We ran DFT (r2SCAN) on crystalline MoTc/amorphous alumina, interfacial oxygen 2 nm⁻² (remark: a learned potential made the glass) and found that its Φm of the separated electrode is 4.942 eV and its work of adhesion Wad for rigid separation is 2.474 J m⁻².

When BiCa/amorphous zirconia is calculated with DFT (r2SCAN) (remark: a learned potential made the glass), the Φm of the separated electrode is 2.953 eV and the work of adhesion Wad for rigid separation is 2.021 J m⁻².

We ran DFT (r2SCAN) on nickel monosilicide/amorphous alumina (remark: a learned potential made the glass) and found that its Φm of the separated electrode is 4.702 eV and its work of adhesion Wad for rigid separation is 0.907 J m⁻².

We ran DFT (r2SCAN) on crystalline V₃AlC₄/amorphous zirconia, interfacial oxygen 4.5 nm⁻² (remark: a learned potential made the glass) and found that its Φm of the separated electrode is 5.475 eV.

We ran DFT (r2SCAN) on largely disordered Ni₃Zr/amorphous hafnium oxide, interfacial oxygen 7 nm⁻² (remark: a learned potential made the glass) and found that its Φm of the separated electrode is 4.195 eV.

When crystalline W3HfN4 on amorphous HfO2 with 2 O/nm² between them is calculated with DFT (r2SCAN) (remark: a learned potential made the glass), the Φm of the separated electrode is 5.229 eV and the work of adhesion Wad for rigid separation is 4.561 J m⁻².

We ran DFT (r2SCAN) on CaSr/amorphous zirconia (remark: a learned potential made the glass) and found that its Φm of the separated electrode is 2.714 eV.

When Al3Co on amorphous HfO2 is calculated with DFT (r2SCAN) (remark: a learned potential made the glass), the Φm of the separated electrode is 4.094 eV and the work of adhesion Wad for rigid separation is 1.867 J m⁻².